## alpha-Ga2O3 (space group R-3c), (0001) surface, 9.0 Å film
DFT-LDA results
electron affinity: 4.4 eV
measured: Ga2O3 (β): electron affinity 4 eV (bulk)

## PbSnSTe(010) surface (space group Cm), 8.6 Å film
DFT (r2SCAN) results
electron affinity: 3.6 eV

## ordered SnTe0.25S1.75 (space group P3m1), two-dimensional structure, 2 layers
HSE06+D3 results
remark: doubtful
electron affinity: 5.4 eV

## ZnSb2(001) surface (space group P21/c), 4.3 Å film
DFT (r2SCAN) results
electron affinity: 4.6 eV

## Cs2Rb2HgBi2(11-20) surface (space group R-3m), 9.5 Å film
DFT (PBEsol) results
electron affinity: 2.5 eV

## Cd2GeSe4(101) surface (space group I-42m), 5.2 Å film
DFT (r2SCAN) results
electron affinity: 3.7 eV

## Hf2SnS6 (space group P-31m), two-dimensional structure, 2 layers
r²SCAN+D3(BJ) results
electron affinity: 5.8 eV

## SrZrO3 (strontium zirconium trioxide) (space group C2/c), (010) surface plane, 10.0 Å film
HSE12 results
electron affinity: 1.2 eV